DFT results

formula & case & method & remark & quadrupole coupling C_Q of ⁷¹Ga [MHz] \\
\hline
amorphous InGaZnO4 generated with a cooling rate of 3 K/ps & Ga atom (bonded to 4 O at 1.82 to 1.91 Å), no defects, quench #7 & LAK on r2SCAN geometries & such values missed their lab check; a learned potential made the glass & 14.0 \\